First-principles data

According to r2SCAN+rVV10, ZrCu4Ag (space group #216) has a net magnetization of 0.00 μB per atom. At the rev-vdW-DF2 level, Sb2SiTe4 (space group #166) shows a cell volume per atom of 30.4 Å^3/atom. At the hybrid DFT (HSE06) level, Sr5Al10Si14O48 (space group #1) shows a calculated VBM–CBM gap of 6.12 eV. At the G0W0@r2SCAN level, CdRe2O8 (space group #164) shows a one-shot GW band gap of 7.07 eV. According to DFT (r2SCAN), Ca3Mn2Ir2O12(011) (space group #1) has a surface energy of 1.15 J m-2. At the the study of a defect (r2SCAN+rVV10, against HSE06's band edges, with one trapped carrier's self-interaction removed) level, Sb on Se's site in RbErZnSe3 (space group Cmcm) shows a ΔEf of the defect at midgap under optimal growth conditions for its formation of 1.12 eV. According to DFT (r2SCAN), Ca2Rh3Al5 (space group Ibam) has a net magnetization of 0.00 μB per atom. At the r2SCAN+rVV10 level, Mg2ZnTe3 (space group Cmc21) shows a cell volume per atom of 31.6 Å^3/atom. According to DFT (r2SCAN), KU2O6 (space group Fm-3m) has a volumetric mass density of 6.72 g cm⁻³, an energy above the convex hull of competing phases of 39 meV/atom and an atomisation energy per atom of 6.42 eV/atom. At the DFT (r2SCAN) level, Cu3O2F2 (space group #14) shows a cell volume per atom of 11.4 Å^3/atom. At the r2SCAN+rVV10 level, CdZnSn2As4(102) (space group #82) shows a surface energy of 0.76 J m-2. At the DD-r2SCANH with spin-orbit coupling level, Li7NbO6 (space group #146) shows a smallest vertical gap relative to the band gap Eg, both from DD-r2SCANH of 0.25 eV. According to DFT (r2SCAN), Heusler DyPd2Sn has a heat of formation of -0.91 eV/atom. According to DFT (r2SCAN), Rh5CdGa4(105) (space group #123) has a vacuum work function of 4.77 eV. At the r2SCAN+rVV10 level, CuGeAsSe (space group R3m) shows a cell volume per atom of 21.5 Å^3/atom. At the DFT (r2SCAN) level, Sr2CaPd3O6(012) (space group #69) (remark: may be polar) shows a surface energy of 1.03 J m-2.